First-principles data

compound  symmetry  functional  volume [Å3/atom]
Ta4W3Mn  P4/mmm  r²SCAN  16.2
La2Pd4AgSi3  P-4m2  r²SCAN  19.0
NiSCl  Pmmn  r2SCAN+rVV10  17.9
UNp4S10  I4/m  r²SCAN  22.9
Ta4Fe2C  Fd-3m  r²SCAN  14.2
LiWPt6  P4/mmm  r²SCAN  14.8
Fe8Sn  I4/mmm  r²SCAN  12.9
BaPb2SnBr8  P2/m  r2SCAN+rVV10  37.1
Mn3Sb(PO4)6  R3  r2SCAN+U  12.2
La2ScIr4Sb3  P-4m2  r²SCAN  21.5
Cs2PbZn2S4  C2/m  r2SCAN+rVV10  27.1
Ba2LaSnS5  Cmc21  r2SCAN+rVV10  28.1
Rb3VO3S  P21/m  r²SCAN  22.9
(NH4)3P3O6N3H3·H2O  P21  r2SCAN+rVV10  8.5
LaPtAuAl5  Imm2  r²SCAN  18.9
Sr2AgWO6  C2/m  r²SCAN  13.8